Calculated properties

evGW0@PBEsol predicts that Cs2F6Si (Fm-3m, #225) (-1% biaxial strain in the (111) plane) has a calculated smallest direct gap of 11.50 eV. GLLB-SC gives ordered MoOI0.5Cl3.5 (P1, #1) (at 2 GPa) a calculated smallest direct gap of 1.073 eV.